Crystal  Symmetry  System  Method  Remark  Result
amorphous indium gallium oxide with an atomic In:Ga ratio of 1:5  -  Ga atom (bonded to 5 O; 2.33 Å from the defect) at interstitial H (charge -1; as a hydroxyl; nearest metals Ga at 2.3 Å, Ga at 2.8 Å, Ga at 2.8 Å, Ga at 2.8 Å and Ga at 3.2 Å)  r2SCAN  such values missed their lab check; a learned potential made the glass; the structure isn't a minimum in HSE06; metals trap two of the electrons, and in HSE06 such forms are almost never as stable as charge +1  ⁷¹Ga QCC (C_Q) -16.3 MHz; η (EFG) 0.79
fluorinated bixbyite In2O3(111), with 3.4 F per nm²  -  reaction In* + 3 F* + 3 Htfac(g) → In vacancy + In(tfac)3(g) + 3 HF(g) (tfac = trifluoroacetylacetonate) at a top In atom (originally bonded to 3 O and 3 F), 1.78 nm² cell  rev-vdW-DF2//r²SCAN+rVV10  r2SCAN+rVV10 missed its lab check on which materials etch  energy change of the overall reaction per etched atom 4.15 eV
silicon-doped BAs (F-43m) with a dopant concentration of 5.7×10²⁰ atoms/cm³ (1.56% of the boron replaced)  -  periodic array of neutral dopants, at the undoped r2SCAN lattice  r2SCAN  not checked against measurements  direction-averaged linear strain of the lattice at zero stress 0.249 %; ratio of linear lattice strain to dopant concentration, ε/N 4.36 Å3; calculated energy gap change attributable purely to doping-induced lattice strain 0.008 eV
diffusion of the pair of substitutional Zn and a vacancy on Si sites along the (131) twin boundary in C54 TiSi2  -  with a the shortest axis and c the longest  RPBE  not checked against measurements  ΔEm ([10-1]) 1.30 eV; in-plane diffusion barrier ⊥ [10-1] 1.67 eV; lowest activation energy for migration along the boundary minus that in the bulk 0.44 eV; migration barrier in the easiest direction minus the bulk's, plus the segregation energy -1.02 eV
fluorinated monoclinic ZrO2(-111), with 18.0 F per nm²  -  reaction Zr* + 4 F* + 2 NH3(g) → Zr vacancy + ZrF4(NH3)2(g) at a top Zr atom (originally bonded to 6 F; already out on the surface, 6.4 Å from its lattice site), in a rebuilt form of the surface, 1.33 nm² cell  rev-vdW-DF2//r²SCAN+rVV10  not checked against measurements; the last uptake includes an O atom's return to its site; the surface has many rebuilt forms, and lower ones may exist; the surface is metastable, as it has a lower form  energy change of the overall reaction per etched atom 0.33 eV
α-Al2O3  R-3c  Si on Al's site next to interstitial O, charge -1, C1 symmetry, local vibrational mode: the highest of 2  r2SCAN  -  fraction of the mode's kinetic energy on one O atom 1.70 Å from the defect Si atom 0.46; fraction of the mode's kinetic energy localized on the defect's O atom 0.22; fraction of the mode's kinetic energy localized on the defect's Si atom 0.09; modal KE fraction (O neighbor, 2.16 Å from defect O) 0.09; fraction of the mode's kinetic energy on a nearby O atom 0.06; angle between the c axis and the displacement of the defect O atom 36 degrees
Si₂Ge-back-bonded Ge dangling bond near the interface of SiO2 with strain-free Si0.5Ge0.5(001)  -  0.5 Å into the Si0.5Ge0.5 from interface 2, total charge +1, reaction: Ge-H + H on an anion → bare Ge + H2  HISS  one path at one site in one model; the same calculation in HSE06 missed its lab check  initial-state energy relative to an isolated neutral dangling bond, gas-phase H2 and a hole at the valence-band maximum of Si0.5Ge0.5 -0.08 eV; relative TS energy (reference: neutral dangling bond alone + H2 gas + hole at Ev of Si0.5Ge0.5) 0.68 eV; final-state energy minus the summed energies of the lone neutral dangling bond, gas-phase H2 and a hole at the Si0.5Ge0.5 valence band edge 0.28 eV
amorphous In-Ga-Zn oxide (In:Ga:Zn = 3:1:2)  -  O atom (bonded to 2 In, 1 Ga and 1 Zn; 3.21 Å from the defect) at interstitial H (charge -1; as a hydroxyl; nearest metals Zn at 2.6 Å, In at 2.8 Å, Ga at 2.8 Å, In at 2.8 Å and Zn at 2.9 Å)  r2SCAN  not checked against measurements; a learned potential made the glass; it may ionize in a larger cell; metals trap two of the electrons, and in HSE06 such forms are almost never as stable as charge +1; without the cell's charged background, about 0.2 eV higher per unit of positive charge; with the core hole its sign may differ  O 1s binding energy shift without final-state effects, relative to the O average in the defect-free film -0.34 eV; initial-state oxygen 1s core-electron binding energy minus that of the same atom without the defect -0.17 eV
gas-phase dissociative electron attachment e⁻ + Zr(NMe2)3(SMe) → Zr(NMe2)2(SMe) + NMe2⁻  -  -  PBE0-D3(BJ)//ωB97X-D3(BJ)  not checked against measurements  thermodynamic threshold energy at 0 K 3.32 eV
interstitial Ge in amorphous Si4O5N2  -  charge 0, mean over cells' lowest sites  r2SCAN  a learned potential made the glass  Ge Bader charge 0.74 e; total magnetic moment 0.0 Bohr magnetons
first transition state in the aqueous cleavage of the Si-N bond of Si(OSiH3)3-NHSiH3 (a cluster model of silicon oxynitride) by HF with HCl  -  3 further explicit waters, etchant at 1 mol/L, its parts already together, associative path; at this point: Si-F forms and 2 H transfers  ωB97M-V/SMD//B3LYP-D4  -  WBI of the Si–N bond to the leaving group 0.53; central Si atomic charge (IAO) 1.89 e; IAO-derived partial atomic charge on the N being displaced -0.95 e; Wiberg index of the developing Si···F bond 0.16
(CH3)3SiCl adsorbed on bare Nb(110)  -  coverage 0.81 per nm², intact  vdW-DF2  the same calculation in r2SCAN+rVV10 missed its lab check; at best metastable, as a reacted form is lower in r2SCAN+rVV10  adsorption energy E_ads (negative = exothermic) -0.43 eV
cubic Y₂O₃  Ia-3, No. 206  substitutional manganese on the yttrium site, charge +1, spin 3/2, on the Y site with 6 O at a mean 2.28 Å, about S6 symmetry, nucleus: Mn with 6 O at 1.99 to 2.00 Å, part of the defect and with the most spin  HSE06  transition-metal guests' couplings missed their lab check; the orbital term is left out, and may be large  ⁵⁵Mn A-tensor principal component (smallest in magnitude) -109 MHz; manganese-55 hyperfine tensor eigenvalue with the second-largest absolute value -130 MHz; A(⁵⁵Mn) principal value of largest magnitude -130 MHz; core-polarisation part of the ⁵⁵Mn Fermi contact term -276 MHz
intermediate of the gas-phase ligand exchange Mo(CH2CHCH2)Cp(CO)2 + Al(CH3)2Cl → MoCpCl(CO)2 + Al(CH2CHCH2)(CH3)2  -  singlet, with both the old and the new bonds  ωB97X-D3(BJ)  -  entropy relative to the separated reactants at 298 K and 1 bar -191.8 J/(mol K); Hirshfeld fragment charge (first reactant) 0.18 e
amorphous indium zinc oxide with an atomic In:Zn ratio of 2:1  -  O atom (bonded to 3 In; 2.13 Å from the defect) at an O vacancy holding one H (charge -1; as H on metal; the missing O was bonded to 4 In; nearest metals In at 2.0 Å, In at 2.2 Å, In at 2.3 Å, In at 2.6 Å and Zn at 3.5 Å)  r2SCAN  not checked against measurements; a learned potential made the glass; it may ionize in a larger cell; metals trap two of the electrons, and in HSE06 such forms are almost never as stable as charge +1; without the cell's charged background, about 0.2 eV higher per unit of positive charge; with the core hole its sign may differ  O 1s binding energy shift without final-state effects, relative to the O average in the defect-free film -0.32 eV; initial-state oxygen 1s core-electron binding energy minus that of the same atom without the defect -0.49 eV
F segregated at the Σ3 (112)[1-10] symmetric tilt grain boundary in fcc Al  -  one solute atom per 0.78 nm²  RPBE  the same calculation in r2SCAN missed its lab check  segregation energy from its most stable form, off the lattice sites beside an empty Al site, in bulk Al (negative if bound) (most stable site) -0.47 eV
bulk LiF  Fm-3m  etch reaction LiF(s) + H2O(g) → Li(OH)(g) + HF(g)  rev-vdW-DF2//r²SCAN+rVV10  only r2SCAN+rVV10 has a lab check's verdict  energy change of the overall reaction per etched atom 3.48 eV
beta-Ga2O3  C2/m  C on O's site next to a vacancy of O, on the O site with 4 Ga neighbours at a mean 2.01 Å and the O site with 3 Ga neighbours at a mean 1.87 Å, net spin 0 μB at charge +2 and 1 μB at charge +1, in a metastable form at charge +1  DD-r²SCAN  one charge is never the lowest (negative U); one vibration describes it poorly; the host also self-traps holes; from an extrapolated curve; such barriers missed their lab check, and real ones can be far lower  Marcus barrier for hole capture in charge state +1 0.57 eV
gas-phase abstraction Ni(dmap)2 + OH → Ni(CH3N(CH2)CH2CH(CH3)O)(dmap) + H2O  -  dmap: 1-dimethylamino-2-propoxide  transition-state theory with Eckart tunneling on PW6B95-D3(BJ)//ωB97X-D3(BJ) (ωB97X-V for some structures)  not checked against measurements; overstated, as the saddle lies below the reactants  log₁₀ of the second-order rate constant (cm³ molecule⁻¹ s⁻¹) in the infinite-pressure limit at 100 °C -9.3; log₁₀ of the second-order rate constant (cm³ molecule⁻¹ s⁻¹) in the infinite-pressure limit at 200 °C -9.2; log₁₀ of the second-order rate constant (cm³ molecule⁻¹ s⁻¹) in the infinite-pressure limit at 300 °C -9.2; log₁₀ of the second-order rate constant (cm³ molecule⁻¹ s⁻¹) in the infinite-pressure limit at 400 °C -9.3
a-SiO2 (4.1 OH/nm²)  -  band of the rock of CH3 bonded to Si (mixed with the antisymmetric Si-C stretch of CH3 bonded to Si; the 3rd highest in wavenumber of 3 such; one mode per cell) at the reacting site after the step O-H* + SiMe3(OMe) → O-SiMe2(OMe)* + CH4, 1.5 nm² cell  r²SCAN+rVV10  one small patch, and a learned potential made the glass; the product may have lower forms  fraction of the band's vibrational character from the assigned motion 64 %
germanium  #227  substitutional W on the Ge site at the 30° Shockley partial dislocation, Burgers vector 1/6⟨112⟩, line along ⟨110⟩, glide plane (111), core structure: glide set, with its core atoms paired along the line, one defect per 16.1 Å of line  r2SCAN  this method missed its lab check in Si  segregation energy to the dislocation with EF at VBM + 0.09 eV, sign chosen so that positive means attraction 0.26 eV; segregation energy to the dislocation with EF at VBM + 0.23 eV, sign chosen so that positive means attraction 0.26 eV
bare Ta(110)  -  ordered monolayer of the thiol C6HF5S (R-SH → RS* + ½ H2, R = pentafluorophenyl), 3.26 molecules per nm², 2 per cell  r²SCAN+rVV10 on rev-vdW-DF2 geometries  this kind of calculation missed its lab check; such changes were mostly too negative; a ring has leant over, and binds through its carbons  work function shift ΔΦ on coating 0.30 eV
gas-phase reaction WF6 + Si(OOH)(OSiH3)3 → W(OOSi(OSiH3)3)F5 + HF  -  second reactant: a molecular model of a hydroperoxide; surface modeled: silica  PBE0-D3(BJ)//ωB97X-D3(BJ)  not checked against measurements; the new group bends back onto the metal, which a surface may not allow  ΔHr(T = 298 K) 7.3 kJ mol⁻¹
gas-phase protolysis of the aluminum complex Al(CH3CH(CH3)O)(CH3)F by HF to give Al(CH3CH(CH3)O)F2 + CH4  -  -  PBE0-D3(BJ)//ωB97X-D3(BJ)  the same calculation in ωB97M-V missed its lab check on activation energies  activation enthalpy ΔH‡ at 298 K for the singlet pathway from isolated reactants -23.6 kJ mol⁻¹